Task: estimate the transition-state theory on HSE06-D3(BJ)//r2SCAN+rVV10 result for the reaction O-H* + Hf(NMe2)4 → O-Hf(NMe2)3* + HNMe2 (Hf(NMe2)4 = tetrakis(dimethylamido)hafnium) on a-TiO<sub>2</sub> slab with 4.1 surface OH per nm² (1.46 nm² cell, gas at 10 Pa) (remark: not checked against measurements; one patch of a glass that a learned potential made).
Answer: Arrhenius desorption energy E<sub>des</sub> of the gaseous product, T = 250 °C 1.25 eV and log10 of the desorption rate constant of the gaseous product in s⁻¹ at 250 °C 6.0

Task: estimate the HSE result for N<sub>O</sub>–Mg<sub>Si</sub> in alpha-quartz SiO<sub>2</sub> (charge +1, spin 1, about C1 symmetry) (remark: such values missed their lab check; not corrected for spin contamination).
Answer: spin-spin contribution to the zero-field splitting D 40392 MHz and spin-spin ZFS parameter abs(E<sub>SS</sub>) 334 MHz

Task: estimate the ωB97M-V//ωB97X-D3(BJ) result for the gas-phase dissociative electron attachment e⁻ + SiMe(OEt)2 → Si(OEt)2⁻ + CH3 (remark: not checked against measurements).
Answer: thermodynamic threshold energy at 0 K 1.88 eV

Q: What does ωB97M-V//ωB97X-D3(BJ) give for the gas-phase ion-pair formation e⁻ + ZnCl2(PMe3) → ZnCl2⁻ + PMe3⁺ + e⁻ (remark: not checked against measurements)?
A: The thermodynamic threshold energy at 0 K is 7.70 eV.

Task: estimate the DFT-LDA result for the polar Pca2₁ phase of HfO<sub>2</sub> with 6.25 cat.% La and compensating vacancies on 1.56% of O sites ((001) film at -2% biaxial strain, one quasi-random Hf30La2O63 cell, single domain, axis 1 the long one and 3 along the polarization as counted from fluorite) (remark: not checked against measurements).
Answer: d<sub>33</sub>,f along the film normal -2.73 pm/V

Q: What does r2SCAN molecular dynamics give for one impact of a neutral 6.8 eV Xe atom on clean Pt(111) (incident at 30° from the normal, on a line that passes 1.73 Å from Pt at the top and 1.21 Å from Pt at the top, slab at 0 K, depths below the host's highest atom, negative above it) (remark: one trajectory, not a mean)?
A: The projectile nearest-neighbour distance after 119.4 fs is 2.22 Å, the projectile nearest-neighbour distance after 161.4 fs is 2.81 Å, the projectile nearest-neighbour distance after 197.4 fs is 2.98 Å, the projectile nearest-neighbour distance after 233.4 fs is 3.27 Å, the projectile nearest-neighbour distance after 305.4 fs is 4.14 Å and the projectile nearest-neighbour distance after 341.4 fs is 4.67 Å.

Task: estimate the HSE result for Mn on W's site beside an adatom of H in free-standing monolayer 2H-WSe2 (remark: the same atoms are lower as another defect; such values missed their lab check).
Answer: ε(1+/0) − E<sub>v</sub> 0.44 eV, E<sub>c</sub> − ε(1+/0) 1.63 eV, absolute (+1/0) transition level (vacuum level = 0) -5.03 eV, ε(0/1-) − E<sub>v</sub> 1.30 eV, E<sub>c</sub> − ε(0/1-) 0.77 eV and absolute (0/-1) transition level (vacuum level = 0) -4.17 eV

Task: estimate the rev-vdW-DF2 result for CH<sub>4</sub>_ads on rhodium (211).
Answer: ΔE<sub>ZPE</sub>,ads 0.01 eV, net charge of the adsorbed species by Bader analysis 0.03 e, work function change upon adsorption at one adsorbate per 1.07 nm² -0.41 eV and highest harmonic vibrational frequency of the adsorbate 3070 cm-1

Q: What does PBE0-D3(BJ)//ωB97X-D3(BJ) give for gaseous NCl (name: nitrogen monochloride) (remark: not checked against measurements; the ion is at best metastable)?
A: The EA_adiab is 0.57 eV and the first VDE of the corresponding monoanion is 0.77 eV.

Task: estimate the ωB97M-V//ωB97X-D3(BJ) result for the gas-phase dissociation i-C3F7OCH3⁺ → CH3OCFCF3 + CF3⁺ (parent molecule: heptafluoroisopropyl methyl ether) (remark: not checked against measurements).
Answer: dissociation energy at 0 K 1.88 eV

Q: What does B2GP-PLYP-D3(BJ)//ωB97X-D3(BJ) give for the gas-phase dissociation InH2(iPr) → InH2 + iPr (remark: not checked against measurements)?
A: The ΔE<sub>diss</sub>(0 K) is 2.30 eV.

Task: estimate the r2SCAN-D4//ωB97X-D3(BJ) result for the gas-phase dissociative ionization e⁻ + CoCp(CO)(PH3) → Co(CO)(PH3) + Cp⁺ + 2 e⁻ (remark: not checked against measurements).
Answer: thermodynamic threshold energy at 0 K 11.83 eV

Task: estimate the r²SCAN result for Al on Ga's site in InGaZnO4 in P2/m (Ga and Zn ordered in rows, charge 0) (remark: such values missed their lab check, which had only other elements).
Answer: Ga 2p initial-state CLS (binding-energy scale, perfect-crystal reference) of one atom at a distance of 3.1 Å from the defect centre 0.04 eV, initial-state Zn 2p core-level shift (CLS) in binding energy vs. pristine bulk, mean over 2 atoms 3.2 Å from the defect centre 0.05 eV, initial-state Ga 2p core-level shift (CLS) in binding energy vs. pristine bulk, mean over 2 atoms 3.3 Å from the defect centre 0.01 eV, initial-state Zn 2p core-level shift (CLS) in binding energy vs. pristine bulk, mean over 4 atoms 3.3 Å from the defect centre 0.01 eV and In 3d initial-state CLS (binding-energy scale, perfect-crystal reference) of one atom at a distance of 3.6 Å from the defect centre 0.00 eV

Task: estimate the RPBE ΔSCF on r2SCAN+rVV10 geometries result for a surface O atom (bonded to 3 Mo, and to Al of the adsorbate; 0.1 Å above the adsorbate-free surface's top heavy atom) beside intact adsorbed AlMe2(OiPr) on Mo(110), with half a layer of O in threefold hollows (2×1) (coverage 0.89 per nm²) (remark: its lab check passed, but had no case like this; at best metastable, as a reacted form is lower).
Answer: O 1s core-electron binding energy (CEBE) from E<sub>F</sub> on a scale anchored to one measured line 530.90 eV

Task: estimate the transition-state theory on RPBE//r2SCAN+rVV10 result for the reaction SiH2Cl* → SiHCl* + H* (decomposition of an adsorbed fragment; the group's H moves to a surface Si atom that is three or more bonds from its site, and its Si atom bonds to a surface Si atom that is two bonds from its site) at the two atoms of one dimer (Si-SiH2Cl and Si-Cl) on otherwise clean Si(001)-2×1, strained by −1.5% in its plane (2.29 nm² cell) (remark: r2SCAN+rVV10 missed its lab check on barriers; a lower path may exist).
Answer: log10(k/s⁻¹) at 400 °C -0.1, log10(k/s⁻¹) at 600 °C 2.7, log10(k/s⁻¹) at 800 °C 4.5 and log10(k/s⁻¹) at 1000 °C 5.7

Q: What does r2SCAN + Boltzmann transport with electron-phonon scattering give for Hf<sub>2</sub>NiP in #11 (axes b < a < c) (remark: this method missed its lab check)?
A: The resistivity due to phonon scattering at T = 295 K (1/σ<sub>avg</sub>, with σ averaged over directions) is 37.7 μΩ·cm and the phonon-limited electron mean free path at 295 K, calculated as ρλ divided by the phonon-limited resistivity is 4.67 nm.